Simulation summary

| formula | space group | functional | result |
|---|---|---|---|
| Sc2RhAl | F-43m, no. 216 | r²SCAN | electron density of states mass 8.9 m_e; effective density of conduction states at 300 K 6.7e+20 per cm³; distance to the next conduction band 0.11 eV; hole mass 0.85 m_e; hole density of states mass 3.4 m_e; effective density of valence states at 300 K 1.5e+20 per cm³ |
| Ba2Sb4SiS10 | P42/mbc, no. 135 | r2SCAN+rVV10 | electron mass (in the ab plane) 0.45 m_e; electron mass (along c) 0.64 m_e |
| Mn8Co | I4/mmm | r²SCAN | plasma frequency 3.47 eV; rms Fermi velocity 2.95 ×10⁵ m/s; resistivity times mean free path 13.4 ×10⁻¹⁶ Ω m²; lowest plasma frequency 3.16 eV; highest plasma frequency 4.02 eV; resistivity times mean free path along best axis 12.5 ×10⁻¹⁶ Ω m² |
| Mg2BN2Br | C2/c, no. 15 | r2SCAN shifted to the HSE06 gap | onset of direct absorption at 1 per μm 5.30 eV; computed onset above band gap 0.69 eV; onset of direct absorption at 10 per μm 6.09 eV; direct absorption at 589 nm 0.00 per μm; efficiency of an ideal solar cell 0.5 μm thick by direct absorption 0.0 % |
| Mg7Si8O22(O2) | C2/m, no. 12 | r²SCAN | mean Bader charge (Mg) 1.77 e; mean Bader charge (Si) 3.34 e; mean Bader charge (O) -1.63 e |
| Y3AgAl3 | C2/m, no. 12 | r²SCAN | elastic constant (C11) 127 GPa; elastic constant (C12) 49.5 GPa; elastic constant (C13) 45.0 GPa; elastic constant (C22) 114 GPa; elastic constant (C23) 49.7 GPa; elastic constant (C33) 112 GPa |
| EuMnI4 | P2/m, no. 10 | r2SCAN+U+rVV10 | quadrupole coupling size (Mn) 4.95 MHz; highest NQR line (Mn) 1.40 MHz |
| SrAgAs | P63/mmc | r²SCAN | electron effective mass 0.03 electron masses |
| BiGaO3 | P21/c | r²SCAN | energy above hull 65 meV/atom; cohesive energy 4.37 eV/atom; density 7.60 g/cm³; formation energy with spin-orbit coupling -1.545 eV/atom |
| Th3MoN6 | Cmc21 | r²SCAN | energy above hull 0.0 meV/atom; cohesive energy 6.85 eV/atom; density 9.04 g/cm³; formation energy with spin-orbit coupling -1.628 eV/atom |
| La2Cu4Ge3Si | P-4m2 | r²SCAN | computed band gap 0.00 eV |
| BiSc2WO8 | Cmmm, no. 65 | r²SCAN | elastic constant (C44) 77.2 GPa; elastic constant (C55) 87.3 GPa; elastic constant (C66) 34.5 GPa |
| Ag2FeScO4 | P-3m1, no. 164 | r2SCAN+U | nearest neighbours (Fe–O) 2.06 Å; nearest neighbours (Ag–O) 2.08 Å; nearest neighbours (Sc–O) 2.09 Å |
| ScHfPd2 | Fm-3m, no. 225 | r²SCAN | mean Bader charge (Sc) 1.61 e; mean Bader charge (Hf) 1.60 e; mean Bader charge (Pd) -1.60 e |
| SrRh2SiAs | I4mm, no. 107 | r²SCAN | mean interband ε2 from 800 to 2500 nm 23 |
| LiCuVO4 | Imma | r2SCAN+U | mean spins with what they induce (Cu) 1 μB |
| V4AlGeC2 | P-6m2, no. 187 | r²SCAN | unscreened plasma energy of free electrons 3.80 eV; least unscreened plasma energy over polarisations 1.66 eV; lowest plasmon 19.19 eV; sunlight absorbed by an opaque piece 46 %; daylight through a 10 nm film 26 %; width of hyperbolic range 0.00 eV |
| RbNaOs2O8 | C2/m, no. 12 | r²SCAN | formation energy -1.33 eV per atom |
| V4O3F9 | P1, no. 1 | HSE | sizes of the largest moments within atomic spheres (V) 1.49 μB; sizes of the largest moments within atomic spheres (O) 0.17 μB |
| K2LaSbTe4 | P2/m | r2SCAN+rVV10 | distance to the next valence band 0.35 eV |
| Mg3Cu4Al2 | C2/m | r²SCAN | states at the Fermi level 0.26 per eV per atom |
| TlPbO(AsO4) | C2/c, no. 15 | r2SCAN shifted to the HSE06 gap | refractive index at long wavelengths 2.08; electronic permittivity 4.33; refractive index at 589 nm 2.15; birefringence at long wavelengths 0.101; birefringence at 589 nm 0.118; Abbe number 21 |
| Cs2CuNbTe4 | Fddd, no. 70 | r2SCAN+rVV10 | mean Bader charge (Cs) 0.79 e; mean Bader charge (Cu) 0.15 e; mean Bader charge (Nb) 1.33 e; mean Bader charge (Te) -0.76 e |
| NiAs-type manganese selenide | - | r²SCAN | largest spin moment within a sphere 4.33 μB; mean spin splitting in the top 1 eV of filled states 0.218 eV; mean spin splitting in the bottom 1 eV of empty states 0.035 eV; best other order less best altermagnet 51 meV per magnetic atom |
| barium oxychloride | P63mc, no. 186 | r2SCAN+rVV10 | electron mass (in the ab plane) 0.66 m_e; electron mass (along c) 0.44 m_e |
| BaCa2LaRu | P4/mmm | r²SCAN | site moments (Ba) 0.19 μB; site moments (Ru) 0.19 μB |
| Y8RhGa2 | C2/m, no. 12 | r²SCAN | formation energy -0.41 eV per atom |
| C15H23AlSi | P-1, no. 2 | r2SCAN+rVV10 shifted to the HSE06 gap | refractive index at long wavelengths 1.74; electronic permittivity 3.04; refractive index at 589 nm 1.80; birefringence at long wavelengths 0.229; birefringence at 589 nm 0.277; Abbe number 17 |
| SrTaO3 | Imma, no. 74 | r²SCAN | states at Fermi level with spin-orbit coupling 0.23 per eV per atom |
| C12H8N6O2S | C2/c, no. 15 | r2SCAN+rVV10 | electron density of states mass 2.8 m_e; effective density of conduction states at 300 K 1.2e+20 per cm³; distance to the next conduction band 0.12 eV; hole mass 6.8 m_e; hole density of states mass 7.5 m_e; effective density of valence states at 300 K 5.2e+20 per cm³ |
| Ti2TaFe3 | P4/mmm | r²SCAN | mean Bader basin volume (Ti) 9.9 Å³; mean Bader basin volume (Ta) 14.3 Å³; mean Bader basin volume (Fe) 15.7 Å³ |
| Fe2PtAu | P4/mmm | r²SCAN | states at the Fermi level 0.65 per eV per atom |